Calculated properties

With PBEsol, we obtain for MnNi7 (Fm-3m, cubic) a DOS within ~0.2 eV of EF of 1.245 states/eV per atom, a degree of spin polarisation around EF of -55.18 % and a largest atomic spin magnetic moment of 3.162 μ_B.